compound & symmetry & system & functional & remark & result & experiment \\
\hline
Fe1 Mn2 Sb1 & F$\bar{4}$3m & - & MACE-MPA-0 (machine-learned potential) & - & lowest zone-center optical phonon frequency (negative if imaginary) 151.2 cm^-1 & - \\
ScTiO3 & R-3c & - & DFT (PBEsol) & - & lowest zone-center optical phonon frequency (negative if imaginary) -243.3 cm^-1 & - \\
ordered Sn$_{0.5}$Ge$_{0.5}$Te & - & 2D form, in-plane ε$_{xx}$ = ε$_{yy}$ = +2% & DFT (PBEsol) & - & lowest zone-center optical phonon frequency (negative if imaginary) 45.69 cm^-1 & - \\
ordered Sn$_{0.1}$Si$_{0.4}$Ge$_{0.5}$ & I$\bar{4}$m2 & - & PET-MAD-S 1.6 (machine-learned potential) & - & lowest zone-center optical phonon frequency (negative if imaginary) 57.07 cm^-1 & - \\
Cr2 Tl1 & I4/mmm & - & PET-MAD-S 1.6 (machine-learned potential) & - & lowest zone-center optical phonon frequency (negative if imaginary) 70.93 cm^-1 & - \\
HfNbSi2O8 & I-4m2 & - & DFT (PBE) & - & lowest zone-center optical phonon frequency (negative if imaginary) 147.2 cm^-1 & - \\
ordered In$_{0.75}$Ga$_{0.25}$S & I$\bar{4}$2m & - & r2SCAN meta-GGA & - & lowest zone-center optical phonon frequency (negative if imaginary) -54.22 cm^-1 & - \\
AgCuAl2 & P-6m2 & -1.5% biaxial strain in the (0001) plane & EAM (force field) & doubtful: it relaxed to a cell whose proportions differ from the given one's by over 8% & lowest zone-center optical phonon frequency (negative if imaginary) 54.93 cm^-1 & - \\
TaNbVC2 & R3m & - & PET-OMAD-S (machine-learned potential) & - & lowest zone-center optical phonon frequency (negative if imaginary) 100.9 cm^-1 & - \\
TiSi (titanium monosilicide) & Cmmm & - & DFT (PBEsol) & - & lowest zone-center optical phonon frequency (negative if imaginary) 145.3 cm^-1 & - \\
Mg1 O2 Sn1 & P4mm & - & rev-vdW-DF2 & - & lowest zone-center optical phonon frequency (negative if imaginary) 195.8 cm^-1 & - \\
YTlO3 & R32 & on the lattice of YInO3 & SevenNet-0 (machine-learned potential) & - & lowest zone-center optical phonon frequency (negative if imaginary) 101.8 cm^-1 & - \\
Co2 Mo1 & Fd$\bar{3}$m & - & PET-OMat-S (machine-learned potential) & - & lowest zone-center optical phonon frequency (negative if imaginary) -43.05 cm^-1 & - \\
Cu3 Pd1 & Pm$\bar{3}$m & keeping the PdAu$_3$ lattice & r²SCAN+rVV10 & - & lowest zone-center optical phonon frequency (negative if imaginary) 53.79 cm^-1 & - \\
ordered Cd$_{0.5}$Zn$_{0.5}$S$_{0.5}$Se$_{0.5}$ & Pmm2 & - & MACE-MPA-0 (machine-learned potential) & - & lowest zone-center optical phonon frequency (negative if imaginary) 57.39 cm^-1 & - \\
Ga2AsSb & P-4m2 & on the lattice of In2AsSb & DFT (PBE) & - & lowest zone-center optical phonon frequency (negative if imaginary) 62.02 cm^-1 & - \\
beta-CuCNS & P6$_3$mc & - & PET-MAD-S 1.6 (machine-learned potential) & - & lowest zone-center optical phonon frequency (negative if imaginary) 31.25 cm^-1 & - \\
Bi2 Ge1 S1 Te3 & Imm2 & - & SevenNet-0 (machine-learned potential) & - & lowest zone-center optical phonon frequency (negative if imaginary) -142.7 cm^-1 & - \\
ordered IrNiGe$_{0.5}$Si$_{0.5}$ & P3m1 & - & PET-OMat-S (machine-learned potential) & - & lowest zone-center optical phonon frequency (negative if imaginary) 99.51 cm^-1 & - \\
AlVO$_4$ (aluminum vanadate) & Cmmm & - & MACE-MPA-0+D3(BJ) (machine-learned potential) & - & lowest zone-center optical phonon frequency (negative if imaginary) -218.1 cm^-1 & - \\
ordered Si$_{0.5}$Ge$_{0.5}$ & P2$_1$/m & (001) plane strained biaxially by +2.4% & CHGNet 0.3.0 (machine-learned potential) & - & lowest zone-center optical phonon frequency (negative if imaginary) 31.18 cm^-1 & - \\
Hf3 Nb1 O8 & Cmmm & - & MACE-MPA-0 (machine-learned potential) & - & lowest zone-center optical phonon frequency (negative if imaginary) -181.7 cm^-1 & - \\
ordered Sn$_{0.25}$Si$_{0.25}$Ge$_{0.5}$ & P$\bar{4}$m2 & uniaxial strain ε = +3.6% along [001] & DFT (PBEsol) & - & lowest zone-center optical phonon frequency (negative if imaginary) 44.39 cm^-1 & - \\
chalcopyrite MgSiN2 & I-42d & +3% uniaxial strain along [110], other dimensions held & PET-OMAD-S+D3(BJ) (machine-learned potential) & - & lowest zone-center optical phonon frequency (negative if imaginary) 275.4 cm^-1 & - \\
As4 Ca4 Ga1 Li1 & Cm & uniaxial strain ε = +1.6% along [001] & PET-OMat-S (machine-learned potential) & - & lowest zone-center optical phonon frequency (negative if imaginary) 77.51 cm^-1 & - \\
ordered Cs$_{0.5}$Na$_{0.5}$Cl & R$\bar{3}$m & (0001) plane strained biaxially by -1.5% & DFT (PBE) & - & lowest zone-center optical phonon frequency (negative if imaginary) 68.96 cm^-1; average ε$_∞$ 2.536 & - \\
K3Mo2O7I & P63/mmc & - & PET-OMat-S (machine-learned potential) & - & lowest zone-center optical phonon frequency (negative if imaginary) 17.11 cm^-1 & - \\
Cd2SeTe & P3m1 & +3% biaxial strain in the (0001) plane, other dimensions held & bond-order (force field) & - & lowest zone-center optical phonon frequency (negative if imaginary) 56.42 cm^-1 & - \\
ordered Hf$_{0.5}$Zr$_{0.25}$Ti$_{0.25}$N & Cmmm & - & PET-OMAD-S (machine-learned potential) & - & lowest zone-center optical phonon frequency (negative if imaginary) 125.8 cm^-1 & - \\
Al2 Ga1 N3 & Cmc2$_1$ & -2.4% biaxial strain parallel to (001), zero out-of-plane strain & DFT (PBEsol) & - & lowest zone-center optical phonon frequency (negative if imaginary) 130.6 cm^-1; average ε$_∞$ 4.853 & - \\
Cl1 F1 Pb1 & P6$_3$/mmc & uniaxial strain ε = -1% along [0001] & DFT (PBE) & - & lowest zone-center optical phonon frequency (negative if imaginary) 27.94 cm^-1; average ε$_∞$ 4.562; n$_∞$ (orientational average) 2.136; Δn (n$_e$ − n$_o$) -0.007 & unstrained Cl1 F1 Pb1 (matlockite, P4/nmm): refractive index = 2.1 (at 589 nm) \\
C5 Si3 & P$\bar{4}$3m & -2.25% biaxial strain parallel to (001), zero out-of-plane strain & Tersoff (force field) & - & lowest zone-center optical phonon frequency (negative if imaginary) 741.9 cm^-1 & - \\